When RuPdNiSi6 (space group I4mm) is calculated with PBE, the volume is 14.9 Å³ per atom.
When the (010) surface of GeSi2N4 (space group P21/m) (4.4 Å film) is calculated with rev-vdW-DF2, the electron affinity is 5.43 eV.
We ran PBEsol on a (1 0 0) slab of WGeSi (space group P4/nmm) (9.8-Å-thick slab) and found that its surface energy is 2.55 J/m².
When tantalum pentoxide (space group Pmmn) is calculated with LAK (remark: doubtful: it includes the strain energy of another functional's geometry), the formation energy is -3.21 eV per atom. As measured, Ta2O5 (phase not stated) has a formation enthalpy of -2090 kJ/mol (298 K).